According to r2SCAN, amorphous Te₃₅Ge₂₇As₂₆S₁₂ (remark: a learned potential made the glass) has an ε(0) of 17.2. At the r2SCAN level, amorphous HfO₂-Ta₂O₅-SiO₂ (17.8 mol% SiO₂ and 11.1 mol% Ta₂O₅, balance HfO₂) (remark: a learned potential made the glass) shows an ε(0) of 15.3. According to r2SCAN, amorphous SiO₂-CaO-TiO₂-Al₂O₃ (16.9 mol% CaO, 15.9 mol% TiO₂ and 5.8 mol% Al₂O₃, balance SiO₂) (remark: a learned potential made the glass) has an ε(0) of 7.07. At the r2SCAN level, amorphous HfO₂-Al₂O₃-ZrO₂-Lu₂O₃ (30.7 mol% ZrO₂, 17.8 mol% Al₂O₃ and 4.9 mol% Lu₂O₃, balance HfO₂) (remark: a learned potential made the glass) shows an ε(0) of 18.0. At the r2SCAN level, amorphous Se₄₀Si₃₄Ge₂₆ (remark: a learned potential made the glass) shows an ε(0) of 13.0. According to r2SCAN, amorphous Hf82Sc18 oxynitride with 24% N (remark: a learned potential made the glass) has an ε(0) of 22.6. According to r2SCAN, amorphous Al₀.₃₈Hf₀.₃₆La₀.₂₆O₁.₂₂N₀.₃₁ (remark: a learned potential made the glass) has an ε(0) of 18.0. At the r2SCAN level, amorphous In₂O₃-Al₂O₃-SnO₂ (32.8 mol% In₂O₃ and 31.1 mol% Al₂O₃, balance SnO₂) (remark: a learned potential made the glass) shows an ε(0) of 12.9.